rev-vdW-DF2 predicts that the band of the symmetric N-C stretch of CH3 bonded to N (one mode per cell) at the reacting site before the step O-H* + O-SiMe2(NMe2)* → (O)2SiMe2* + HNMe2 (earlier: SiMe2(NMe2)2 binds at O-H and loses NMe2 as HNMe2) on amorphous SiO2 with 4.1 OH/nm² (1.5 nm² per periodic cell) (remark: one small patch, and a learned potential made the glass) has a mean length of the stretching bonds of 1.474 Å.
PBEsol on HSE06 geometries predicts that an O vacancy with 2 N in place of 2 O beside it (charge +6; 4.0 Å into the amorphous InGaZnO4 from the interface; nearest its centre are N at 1.0 Å, N at 1.0 Å and O at 2.6 Å) in a stack of amorphous SiO2 on amorphous InGaZnO4 (model 2) (remark: atoms' shifts narrowly missed their lab check; one small model of the interface; includes a wider rearrangement of the stack; an unsure alignment; atoms move off their sites; the defect has rebonded away from its first site) has an initial-state O 1s binding-energy shift caused by the defect (one atom 3.8 Å from the defect's centre) of 0.43 eV, an initial-state O 1s binding-energy shift caused by the defect (mean over 2 atoms 4.0 Å from the defect's centre) of 0.78 eV, an initial-state Ga 2p binding-energy shift caused by the defect (one atom 4.0 Å from the defect's centre) of 0.84 eV, an initial-state Ga 2p binding-energy shift caused by the defect (one atom 4.1 Å from the defect's centre) of 1.00 eV, an initial-state O 1s binding-energy shift caused by the defect (one atom 4.2 Å from the defect's centre) of 1.65 eV and an initial-state O 1s binding-energy shift caused by the defect (one atom 4.4 Å from the defect's centre) of 1.57 eV.
r²SCAN+rVV10//rev-vdW-DF2 predicts that the reaction Ru(CH2CHCHCH2)(PhEt)* → Ru(CH2CHCCH2)(PhEt)* + H* on Ru(10-15) precovered with 5.9 CO per nm² (1.69 nm² cell, PhEt: ethylbenzene) (remark: the same calculation in rev-vdW-DF2 missed its lab check on clean surfaces' barriers) has an energy of the transition state less that on the clean surface, both relative to the gas of 0.51 eV.
r²SCAN predicts that an In atom (bonded to 5 O; 2.74 Å from the defect) at an O vacancy holding two H (charge 0; as one H on metal and a hydroxyl; the missing O was bonded to 2 In and 1 Ga; nearest metals Ga at 1.9 Å, In at 2.3 Å, In at 2.5 Å, Zn at 3.2 Å and Zn at 3.8 Å) in amorphous In-Ga-Zn-O (In:Ga:Zn = 5:1:6) (remark: not checked against measurements; a learned potential made the glass; it may ionize in a larger cell; with the core hole its sign may differ) has an initial-state In 1s binding-energy shift (relative to its element's mean in the defect-free film) of 0.29 eV and an initial-state In 1s binding-energy shift (relative to the same atom without the defect) of 0.32 eV.
r²SCAN on HSE06 geometries predicts that Pd on Si's site in β-Si3N4 [P63/m] (charge -1, spin 3/2, about Cs symmetry, nucleus: N with 2 Si at 1.68 Å and 1 Pd at 1.95 Å, 1.95 Å from the atom with the most spin) (remark: the ground state is unsure) has a quadrupole coupling eQVzz/h of ¹⁴N of -1.33 MHz and a net spin on the atom (in its Voronoi cell) of 0.378 electrons.
RPBE//rev-vdW-DF2 gives Al(C2H5)3 on the Al/Sc-terminated (111) surface of Al3Sc at an initial N(CH3)2 coverage of 3.4 nm⁻² (slab cell with a surface area of 1.16 nm²) (remark: the same calculation in rev-vdW-DF2 missed its lab check on clean surfaces) an adsorption energy (negative if bound) of 0.34 eV.
r²SCAN+rVV10 gives a 3-atom Co cluster on bare α-MoO3(010) (unreacted with the surface) (remark: this method missed its lab check; may include a change of the surface itself; an atom lies within the surface) an energy of the heaped or upright form less the flat-lying form of -0.01 eV.
PBEsol ΔSCF on HSE06 geometries gives an added F atom (bonded to 2 Hf at 2.12 to 2.18 Å with an angle of 109°; 1.0 Å into the amorphous HfO2 from the interface) at an O vacancy with added 2 F (charge 0; 0.5 Å into the amorphous HfO2 from the interface) in a stack of amorphous HfO2 on amorphous SiO2 (remark: atoms' shifts narrowly missed their lab check; one small model of the interface; includes a wider rearrangement of the stack) a core-level F 1s binding energy (from the valence band maximum of amorphous HfO2, calibrated to one measured line) of 682.87 eV.
binary-encounter-Bethe (BEB) theory on G0W0 levels//ωB97X-D3(BJ) predicts that gaseous BCl(AsH3) (name: (arsine)chloroboron) (remark: not checked against measurements) has a total electron-impact ionization cross section at 10 eV of 0.103 Å², a total electron-impact ionization cross section at 12 eV of 0.703 Å², a total electron-impact ionization cross section at 15 eV of 2.23 Å², a total electron-impact ionization cross section at 20 eV of 5.03 Å², a total electron-impact ionization cross section at 30 eV of 8.57 Å² and a total electron-impact ionization cross section at 50 eV of 10.8 Å².
r²SCAN+rVV10 predicts that the reaction Ge-Ge + CH3OH → Ge-OCH3 + H-Ge of one molecule with one Ge-Ge bond in vitreous GeSe (at one 2.52 Å bond picked for a low transition state and for a low product, with the attacked Ge bonded to 3 Se and 1 Ge, and the leaving Ge to 2 Se and 2 Ge at angles of 96°, 102° and 140° to the bond, at the transition state) (remark: a learned potential made the glass; other bonds change too; a higher saddle may lie on the way) has a Bader charge of the attacked Ge of 1.26 e, a Bader charge of the leaving Ge of 0.53 e, a Bader charge of the molecule's O of -1.17 e and a Bader charge of the transferred H of 0.21 e.
r²SCAN + harmonic transition-state theory gives Ge dangling bond with two Ge and one O back bonds near the Ge(001)/HfO2 interface (0.4 Å into the Ge from interface 2, the lower (001) face of Ge against HfO2, total charge 0, reaction: Ge-H → bare Ge + H on a nearby anion) (remark: one path at one site in one model; only H's modes are counted; no tunnelling; not checked against measurements) a kinetic isotope effect on the forward rate, hydrogen over deuterium (at 125 °C) of 2.4, a kinetic isotope effect on the forward rate, hydrogen over deuterium (at 400 °C) of 1.8, a kinetic isotope effect on the reverse rate, hydrogen over deuterium (at 125 °C) of 4.8 and a kinetic isotope effect on the reverse rate, hydrogen over deuterium (at 400 °C) of 2.6.
r²SCAN + T-matrix and Boltzmann transport gives Fe on Al's site in AlSb [F-43m] (neutral, 5 unpaired electrons, 1e20 defects/cm³) (remark: this method missed its lab check; leaves out scattering by the defect's spin or reorientation) a lattice thermal conductivity at 300 K (with only the defect's mass change) of 54.4 W/(m K) and a lattice thermal conductivity at 300 K (with only the defect's force-constant change) of 41.1 W/(m K).
PBEsol on rescaled r²SCAN geometries predicts that (111) cleavage through a layer of substitutional W on Rh sites in Rh [Fm-3m] (Γ_W = 4.0 nm⁻² (1 per 4 primitive 2D cells), cell charge q = 0, cleaved between atomic planes spaced by 2.19 Å) (remark: not checked against measurements; may be of another magnetic state) has a relaxed work of separation (both faces together) of 5.25 J/m².
r²SCAN+rVV10 gives the etch step *Al + *OH + HF(g) + H2O(g) → *Al-F + H2O(g) + H2O(g) (HF turning OH into H2O, with H2O as the proton's relay) on AlN(10-10), with one OH on each top Al and one H on each top N (0.93 nm² cell) (remark: the surface is metastable, as it has a lower form) a Al-F distance in the product between the atoms that were meant to bond of 3.38 Å.
r²SCAN+rVV10 gives the etch step (*Ge)(*GeH)2GeBr + HF(g) → (*Ge)(*GeH)GeBrF + *GeH2 (HF breaking the Ge-Ge chain bond) on Ge(110), with one H on each top Ge atom (1.36 nm² cell) (remark: this method missed its lab check on barriers) an activation barrier (from the adsorbed state) of 2.43 eV, a transition-state energy (relative to the separated reactants) of 2.14 eV and a reverse barrier of 1.14 eV.
r²SCAN ΔSCF on HSE06 geometries predicts that an added P atom (bonded to 1 O at 1.66 Å and 2 Si at 2.32 to 2.33 Å; 0.4 Å into the Si from the interface) at a Si dangling bond (backed by two Si and one O) with P in place of the Si (charge 0; 0.4 Å into the Si from the interface) in a stack of HfO2 on Si(001) (remark: atoms' shifts narrowly missed their lab check; one small model of the interface) has a core-level P 2p3/2 binding energy (from the valence band maximum of Si, calibrated to one measured line) of 129.93 eV.
rev-vdW-DF2 gives CH2 adsorbed on Mo(110) with an F precoverage of 10.7 nm⁻² (slab cell with a surface area of 1.12 nm²) (remark: the layer rearranges into a higher form than its reference, and a lower one may exist; the layer has a lower arrangement that the search missed) a net Bader charge on the adsorbate of -0.69 e, a work function change on adsorption of -0.09 eV and a highest harmonic wavenumber of the adsorbate of 2948 cm-1.
HISS predicts that Al-site Re in α-Al2O3 (N↑ − N↓ equivalent to 1 μB at q = -1 and 0 μB at q = -2) (remark: such values missed their lab check) has a vertical emission energy if radiative (electron capture at charge -1) of 0.25 eV, a vertical photoionization energy (electron release from charge -2) of 2.74 eV, a vertical emission energy if radiative (hole capture at charge -2) of 6.71 eV and a vertical photoionization energy (hole release from charge -1) of 9.19 eV.
harmonic transition-state theory on r²SCAN+rVV10//rev-vdW-DF2 predicts that the reaction Ni(tmeda)* → Ni* + tmeda* on Si-terminated NiSi2(111) precovered with 5.2 Cl per nm² (1.15 nm² cell, tmeda: tetramethylethylenediamine) (remark: the same calculation in rev-vdW-DF2 missed its lab check on clean surfaces' barriers) has a log10 of the forward rate constant in s⁻¹ (200 °C) of 4.8, a log10 of the forward rate constant in s⁻¹ (300 °C) of 6.4, a log10 of the forward rate constant in s⁻¹ (400 °C) of 7.5 and a log10 of the backward rate constant in s⁻¹ (300 °C, per site at unit coverages) of 7.9.
PBE0-D3(BJ)//ωB97X-D3(BJ) gives the gas-phase ion-pair formation e⁻ + Fe(CO)4(PMe3) → Fe(CO)4⁻ + PMe3⁺ + e⁻ (remark: not checked against measurements; the double hybrid and the other functionals disagree) a thermochemical threshold energy at 0 K of 7.48 eV.
PBE0-D3(BJ)//ωB97X-D3(BJ) gives the gas-phase dissociative electron attachment e⁻ + LaCl2(NEt2) → LaCl2⁻ + NEt2 (remark: not checked against measurements) a thermochemical threshold energy at 0 K of 2.48 eV.
RPBE on r²SCAN geometries predicts that the recoil ejection of O from the surface of amorphous HfO2 with 6.7 OH per nm² (kick along the outward normal to the O atom, which has 3 O-Hf bonds to the surface and lies 3.17 Å below the highest atom, 1.19 nm² cell at 0 K) (remark: not checked against measurements; a learned potential made the glass) has a frozen-atom removal energy (to take neutral O far away with every atom frozen) of 9.15 eV.
TASK on r²SCAN geometries predicts that GaSb (F-43m) with Te on 6.25% of the Sb sites (1.1×10²¹ cm⁻³) (periodic array of neutral dopants, at the undoped r2SCAN+rVV10 lattice, no spin-orbit coupling) (remark: the same calculation in HSE06 missed its lab check; the sampled k-points may miss some valleys) has a rise of the absorption edge (undoped host with as many electrons in jellium) of 0.744 eV, an optical effective mass (undoped host with as many electrons in jellium) of 0.202 m_e and a unscreened plasma energy (undoped host with as many electrons in jellium) of 2.74 eV.
r²SCAN gives Ge-site Hf neighboring Ge-site P in α-quartz GeO2 (charge +1, C1 symmetry, local vibrational mode: the 3rd highest of 9, mainly a stretch of O-P) a share of the mode's kinetic energy (on an O 1.55 Å from the defect's P, the higher in share of 2 such) of 0.50, a share of the mode's kinetic energy (on the defect's P) of 0.28, a share of the mode's kinetic energy (on an O 1.55 Å from the defect's P, the lower in share of 2 such) of 0.10 and an angle of the motion from the c axis (for the defect's P) of 29 degrees.
collision theory for hard spheres 5 Å across predicts that the gas-phase ligand exchange Hf(N(CH3)2)4 + Al(CH3)2Cl → Hf(N(CH3)2)3Cl + Al(N(CH3)2)(CH3)2 (remark: not checked against measurements; no saddle was found, and the real rate may be far lower; one step's saddle wasn't found in DFT; the pair may be trapped as a complex) has a log10 of an upper bound on the rate constant in cm³ molecule⁻¹ s⁻¹ (100 °C, high-pressure limit) of -9.6, a log10 of an upper bound on the rate constant in cm³ molecule⁻¹ s⁻¹ (200 °C, high-pressure limit) of -9.5, a log10 of an upper bound on the rate constant in cm³ molecule⁻¹ s⁻¹ (300 °C, high-pressure limit) of -9.5 and a log10 of an upper bound on the rate constant in cm³ molecule⁻¹ s⁻¹ (400 °C, high-pressure limit) of -9.5.
optB86b-vdW on r²SCAN geometries predicts that Be on Al's site in RuAl [Pm-3m] (rich limits set by the pure elements or spontaneous vacancies, ignoring other compounds) (remark: not checked against measurements) has a solution energy (Ru-rich, Be from bulk Be) of 0.11 eV and a solution energy (Al-rich, Be from bulk Be) of 1.37 eV.
CCSD(T)//ωB97X-D3(BJ) gives the gas-phase dissociative electron attachment e⁻ + InMe(NEt2) → InMe⁻ + NEt2 (remark: not checked against measurements) a thermochemical threshold energy at 0 K of 0.94 eV.
r²SCAN+rVV10 gives Zr(NEtMe)4 adsorbed on GaN(0001), with OH on three in four of the top Ga atoms and H2O on the rest (undissociated, 0.95 molecules/nm²) (remark: not checked against measurements; the slab has an unscreened polarization field; the surface is metastable, as it has a lower form; at best metastable, as a reacted form is lower in r2SCAN+rVV10) an adsorption energy (negative if bound) of -1.14 eV.
LAK on r²SCAN geometries predicts that an O atom (bonded to 1 Ga and 3 Zn; 2.58 Å from the defect) at an O vacancy holding two H (charge +2; as one H on metal and a hydroxyl; the missing O was bonded to 1 Ga and 3 Zn; nearest metals Ga at 1.8 Å, Zn at 1.9 Å, Zn at 2.5 Å, Ga at 3.2 Å and Zn at 3.2 Å) in amorphous Ga-Zn oxide (Ga:Zn = 1:5) (remark: such values missed their lab check; a learned potential made the glass) has a quadrupole coupling C_Q of ¹⁷O of 3.04 MHz.
transition-state theory with Eckart tunneling on r²SCAN-D4//ωB97X-D3(BJ) predicts that the gas-phase conversion of TaHF4 to TaH2F3 via protonolysis by H2 with release of HF (remark: the same calculation in ωB97M-V missed its lab check on rates) has a log10 of the rate constant in cm³ molecule⁻¹ s⁻¹ (100 °C, high-pressure limit) of -34.6, a log10 of the rate constant in cm³ molecule⁻¹ s⁻¹ (200 °C, high-pressure limit) of -29.5, a log10 of the rate constant in cm³ molecule⁻¹ s⁻¹ (300 °C, high-pressure limit) of -26.3 and a log10 of the rate constant in cm³ molecule⁻¹ s⁻¹ (400 °C, high-pressure limit) of -24.1.
harmonic transition-state theory on rev-vdW-DF2 predicts that the TaN(10-11) surface reaction Ta(NH)I3* → TaNI3* + H* (ε phase, N-terminated slab) (remark: this method missed its lab check on barriers; a pose with a barely broken bond is lower; further bonds break past the saddle) has a log10 of the forward rate constant in s⁻¹ (200 °C) of 1.6, a log10 of the forward rate constant in s⁻¹ (300 °C) of 3.6 and a log10 of the forward rate constant in s⁻¹ (400 °C) of 4.9.
r²SCAN on HSE06 geometries predicts that Ta on Hf's site next to a vacancy of O in HfZrO4 [Pc] (polar orthorhombic phase, Hf and Zr in alternate (001) planes, charge 0, spin 1/2, on the O site with 2 Hf and 2 Zr at a mean 2.19 Å, about C1 symmetry, nucleus: Zr with 6 O at 2.07 to 2.36 Å, 3.27 Å from the atom with the most spin) (remark: hardly checked against measurements for such a metal; the isotropic part lacks core polarization; in a test radical the isotropic part was over 25% off the all-electron value) has an axial ⁹¹Zr hyperfine coupling b (A∥ = a + 2b) of -2.58 MHz.